Simulation summary

When a strontium atom occupying a hafnium lattice site next to a tantalum atom occupying a hafnium lattice site in ferroelectric orthorhombic HfO2 (charge -2, spin 1/2, about C1 symmetry, nucleus: O with 3 Hf at 2.12 to 2.28 Å and 1 Ta at 2.15 Å, 2.15 Å from the atom with the most spin) is calculated with DD-PBE0 on HSE06 geometries (remark: the electron may be partly the host's own), the Fermi contact hyperfine coupling a_iso of ¹⁷O is 1.43 MHz, the uniaxial hyperfine constant b of the oxygen-17 nucleus (A∥ = a + 2b) is -3.37 MHz, the eQV_zz/h at the ¹⁷O nucleus is -1.10 MHz and the site spin magnetisation (Voronoi-cell integration) is 0.039 electrons.
When Pt on Al's site in α-Al2O3 (R-3c) (charge 0, spin 1/2, about C1 symmetry, nucleus: O with 3 Al at 1.84 to 1.99 Å and 1 Pt at 2.00 Å, 2.0 Å from the atom with the most spin, mean of 2 alike) is calculated with DFT-HSE06, the Fermi contact hyperfine coupling a_iso of ¹⁷O is -10.5 MHz, the uniaxial hyperfine constant b of the oxygen-17 nucleus (A∥ = a + 2b) is -3.07 MHz, the eQV_zz/h at the ¹⁷O nucleus is -5.04 MHz, the asymmetry parameter η is 0.62, the site spin magnetisation (Voronoi-cell integration) is 0.014 electrons and the s-orbital spin population in the atom's PAW sphere is 0.001 electrons.